First-principles data

We ran r2SCAN+D3(BJ)-ATM on substitutional P on the C site in a sheet of C2 F3 Sc4 (site fraction 1/8) (remark: doubtful) and found that its electron work function is 3.59 eV. When Al1 Mo2 Pt1 Ti1 W3 (No. 1) is calculated with HSE06, the mean atomic volume is 15.4 Å^3/atom. We ran PBEsol on a neutral missing Ni atom (site 2 of 2) in Cu1 Ge1 Ni6 (No. 187) (supercell of 24 atoms) and found that its average nearest-neighbor outward relaxation at the defect site is -0.025 angstrom and its maximum atomic displacement in the host lattice is 0.056 angstrom. When substitutional O on the C site (next to 3 Hf and 3 Zr) in C2 Hf3 N2 Zr1 (No. 160) (site fraction 1/8) is calculated with r²SCAN, the length of lattice vector a is 3.250 angstrom, the c-axis lattice parameter is 31.84 angstrom, the avg. dopant–NN distance (6 neighbors) is 2.347 angstrom and the ΔV/V (per-atom volumes) is -0.471 %. We ran HISS on the (100) Co2 Cu1 Ti2 surface (No. 127) (d_slab = 10.0 Å) and found that its calculated energy band gap is 0.00 eV. When a neutral Nb vacancy (site 4 of 4) in Nb2MoAlC2 (P3m1) (48-atom cell, from the pure elements) is calculated with PET-MAD-S 1.6 (machine-learned potential), the formation enthalpy is 4.90 eV. We ran r2SCAN+D3(BJ) on Pd1 Pt1 Se4 (No. 12) and found that its DOS within ~0.4 eV of E_F is 0.195 states/eV per atom. When C1 Hf3 N5 Sc2 Y1 (No. 8) is calculated with r²SCAN, the DOS within ~0.4 eV of E_F is 0.179 states/eV per atom and the enthalpy of mixing ΔH_mix from the C2/m end members YSc2Hf3N6 and YSc2Hf3C6 is -70.88 meV per atom. We ran r²SCAN on the (110) Co1 Ga1 Li1 Ta1 surface (No. 216) (d_slab = 6.2 Å) and found that its nearest-neighbor distance averaged over all atoms is 2.451 angstrom, its film thickness t from the outermost nuclear positions is 6.660 angstrom and its separation of the closest pair of atoms is 2.366 angstrom. When substitutional S on the Se site (next to 3 Cd and 1 Zn) in Cd2 Se3 Zn1 (No. 157) (site fraction 1/18) is calculated with LDA (remark: doubtful: it includes the strain energy of another functional's geometry), the substitution energy E_sub is -0.37 eV. We ran PBEsol on TiCoAl2 (R-3m) and found that its DOS within ~0.2 eV of E_F is 1.095 states/eV per atom, its average electron speed at the Fermi level is 2.433 10⁵ m/s, its spin polarisation of the electronic states near the Fermi level is -22.14 % and its maximum spin magnetic moment on a single atom is 0.689 μ_B. When the (111) magnesium methanide surface (No. 225) (d_slab = 15.7 Å) is calculated with r²SCAN, the surface energy γ is 0.97 J/m2. When the (11-20) Fe1 O2 Pt1 surface (No. 166) (d_slab = 4.2 Å) is calculated with PBEsol (remark: doubtful), the electron work function is 4.61 eV. We ran DD-RSH-CAM on substitutional Ag on the Bi site in bismuth oxyselenide (No. 139) (site fraction 1/10) and found that its calculated largest gap near E_F is 0.816 eV and its calculated electronic gap between occupied and empty levels is 0.509 eV. When Mn6AlGa (P4/mmm) is calculated with SOGGA (remark: doubtful: it includes the strain energy of another functional's geometry), the enthalpy of mixing ΔH_mix from the Pm-3m end members Mn3Ga and Mn3Al is -24.06 meV per atom. When a neutral In-on-Bi antisite (site 1 of 2) in Ni2InBi (P-6m2) (36-atom cell, from the pure elements) is calculated with r2SCAN+SOC, the formation enthalpy is -0.63 eV. We ran HSE06 on the (001) barium tellurate surface (No. 14) (d_slab = 6.8 Å) and found that its electron affinity is 2.05 eV. We ran r²SCAN on a neutral Ga-on-Ru antisite in Co1 Ga1 Ru1 Ta1 (No. 216) (vs. pure elements, 32 atoms/cell) and found that its formation enthalpy is 1.94 eV. When La substituting for Bi in Cs2LiBiCl6 (Fm-3m) (1 in 4) is calculated with HSE06, the calculated largest gap near E_F is 4.606 eV and the calculated electronic gap between occupied and empty levels is 4.606 eV. When the (11-20) surface of PdNiIn3 (P-3m1) (4.4 Å film) is calculated with LDA (remark: doubtful), the DOS within ~0.2 eV of E_F is 0.536 states/eV per atom. We ran PBEsol on Fe4 Pt3 Re1 (No. 42) (remark: not the ground state; doubtful) and found that its mean Pt–neighbor distance (12 nearest neighbors) is 2.647 angstrom. When Co3 Cu1 Ni3 (No. 176) is calculated with EAM (force field), the Hill-averaged shear modulus G_H is 69.73 GPa, the E_VRH is 183.7 GPa, the elastic constant C11 is 281.2 GPa, the elastic constant C12 is 143.7 GPa, the elastic constant C13 is 93.07 GPa and the elastic constant C33 is 289.5 GPa. We ran SCAN+rVV10 on S2 Se6 Ta1 W3 (No. 187) and found that its DOS within ~0.4 eV of E_F is 0.170 states/eV per atom. When substitutional P on the Te site in Cs1 La1 Te2 (No. 166) (site fraction 1/14) is calculated with PBEsol, the substitution energy E_sub is 2.27 eV. We ran PBEsol on As4 Cd1 Ge2 Zn1 (No. 82) and found that its mean atomic volume is 23.7 Å^3/atom. We ran optB88-vdW on substitutional Bi on the Hf site (site 2 of 3) in Hf3 S5 Se3 Zr1 (No. 156) (site fraction 1/9) (remark: doubtful: it includes the strain energy of another functional's geometry) and found that its substitution energy E_sub is 4.80 eV. When CoAg2Cu (R3m) is calculated with r2SCAN+rVV10, the DOS within ~0.2 eV of E_F is 0.458 states/eV per atom, the average electron speed at the Fermi level is 6.038 10⁵ m/s, the spin polarisation of the electronic states near the Fermi level is -41.17 % and the maximum spin magnetic moment on a single atom is 2.070 μ_B. We ran PBEsol on Ba2 Bi2 O2 Te3 (No. 12) and found that its formation energy from the elements is -1.43 eV per atom. We ran PBEsol on Al7 Fe5 La1 (No. 5) and found that its length of lattice vector a is 9.990 angstrom, its unit-cell parameter b is 8.679 angstrom and its c-axis lattice parameter is 4.974 angstrom. We ran r²SCAN on the neutral O interstitial in Ag4 Al3 Ca2 Zn1 (No. 115) (supercell of 30 atoms) and found that its maximum atomic displacement in the host lattice is 0.514 angstrom. We ran r2SCAN+rVV10 on substitutional Pb on the Sb site in Pd6 Sb2 Si1 (No. 157) (site fraction 1/12) and found that its substitution energy E_sub is 0.18 eV. We ran HSE06 on substitutional Cd on the Zn site in Mg5 O6 Zn1 (No. 155) (site fraction 1/4) and found that its calculated largest gap near E_F is 4.248 eV and its calculated electronic gap between occupied and empty levels is 4.248 eV.